crystal, space group, functional, result
Sn4Ni3U3, I-43d, DFT (r2SCAN), unscreened plasma energy of free electrons 1.24 eV; lowest plasmon 14.73 eV; sunlight absorbed by an opaque piece 47 %; daylight through a 10 nm film 28 %; mean interband ε2 from 800 to 2500 nm 37
La5As4Te, C2/m, r2SCAN+rVV10, unscreened plasma energy of free electrons 2.89 eV; least unscreened plasma energy over polarisations 2.73 eV; lowest plasmon 0.92 eV; width of clear window above plasmon 0.52 eV; sunlight absorbed by an opaque piece 67 %; daylight through a 10 nm film 46 %
Sc2PtZn, P4/mmm, DFT (r2SCAN), unscreened plasma energy of free electrons 5.04 eV; least unscreened plasma energy over polarisations 4.20 eV; lowest plasmon 12.77 eV; plasmonic quality −ε1/ε2 at 633 nm 0.46; sunlight absorbed by an opaque piece 42 %; daylight through a 10 nm film 44 %
Ir2NbTe6, C2/m, r2SCAN+rVV10, unscreened plasma energy of free electrons 2.84 eV; least unscreened plasma energy over polarisations 2.09 eV; lowest plasmon 19.15 eV; sunlight absorbed by an opaque piece 52 %; daylight through a 10 nm film 30 %; width of hyperbolic range 0.00 eV
Pd2YP2, P4/nmm, DFT (r2SCAN), unscreened plasma energy of free electrons 4.16 eV; least unscreened plasma energy over polarisations 2.77 eV; lowest plasmon 17.97 eV; sunlight absorbed by an opaque piece 44 %; daylight through a 10 nm film 30 %; width of hyperbolic range 0.00 eV
Ru2DyGe2, I4/mmm, DFT (r2SCAN), unscreened plasma energy of free electrons 4.39 eV; least unscreened plasma energy over polarisations 3.81 eV; lowest plasmon 15.47 eV; sunlight absorbed by an opaque piece 50 %; daylight through a 10 nm film 30 %; width of hyperbolic range 0.00 eV
La4Ga3, R-3m, DFT (r2SCAN), unscreened plasma energy of free electrons 2.54 eV; least unscreened plasma energy over polarisations 2.43 eV; lowest plasmon 11.72 eV; plasmonic quality −ε1/ε2 at 633 nm 0.17; sunlight absorbed by an opaque piece 40 %; daylight through a 10 nm film 23 %
RuY3B7, Cmcm, DFT (r2SCAN), unscreened plasma energy of free electrons 1.55 eV; lowest plasmon 18.76 eV; sunlight absorbed by an opaque piece 55 %; daylight through a 10 nm film 31 %; width of hyperbolic range 0.00 eV; mean interband ε2 from 800 to 2500 nm 19
Ag4ZnGa3, Immm, DFT (r2SCAN), unscreened plasma energy of free electrons 7.41 eV; least unscreened plasma energy over polarisations 6.90 eV; lowest plasmon 11.67 eV; plasmonic quality −ε1/ε2 at 633 nm 1.3; sunlight absorbed by an opaque piece 19 %; daylight through a 10 nm film 18 %
TiPd2Ge, I4/mmm, DFT (r2SCAN), unscreened plasma energy of free electrons 2.05 eV; lowest plasmon 13.44 eV; sunlight absorbed by an opaque piece 44 %; daylight through a 10 nm film 17 %; width of hyperbolic range 0.00 eV; mean interband ε2 from 800 to 2500 nm 36
CaTiIr2Si, I-4m2, DFT (r2SCAN), unscreened plasma energy of free electrons 3.65 eV; least unscreened plasma energy over polarisations 3.52 eV; lowest plasmon 15.28 eV; sunlight absorbed by an opaque piece 49 %; daylight through a 10 nm film 31 %; width of hyperbolic range 0.00 eV
W2TaSi6, C222, DFT (r2SCAN), unscreened plasma energy of free electrons 2.97 eV; least unscreened plasma energy over polarisations 2.21 eV; sunlight absorbed by an opaque piece 51 %; daylight through a 10 nm film 16 %; width of hyperbolic range 0.05 eV; mean interband ε2 from 800 to 2500 nm 12
Y3Mg3Pd2Ag, P-62m, DFT (r2SCAN), unscreened plasma energy of free electrons 3.67 eV; least unscreened plasma energy over polarisations 2.89 eV; lowest plasmon 11.21 eV; plasmonic quality −ε1/ε2 at 633 nm 0.59; sunlight absorbed by an opaque piece 34 %; daylight through a 10 nm film 32 %
GaBa2Si3, Fmmm, DFT (r2SCAN), unscreened plasma energy of free electrons 3.67 eV; least unscreened plasma energy over polarisations 2.19 eV; lowest plasmon 11.70 eV; sunlight absorbed by an opaque piece 52 %; daylight through a 10 nm film 49 %; width of hyperbolic range 0.00 eV
NiCaGe2, Immm, DFT (r2SCAN), unscreened plasma energy of free electrons 3.47 eV; least unscreened plasma energy over polarisations 2.18 eV; lowest plasmon 15.61 eV; plasmonic quality −ε1/ε2 at 633 nm 0.12; sunlight absorbed by an opaque piece 44 %; daylight through a 10 nm film 33 %
Y2ZrZn, P4/mmm, DFT (r2SCAN), unscreened plasma energy of free electrons 2.45 eV; least unscreened plasma energy over polarisations 2.03 eV; lowest plasmon 13.56 eV; plasmonic quality −ε1/ε2 at 633 nm 0.10; sunlight absorbed by an opaque piece 41 %; daylight through a 10 nm film 28 %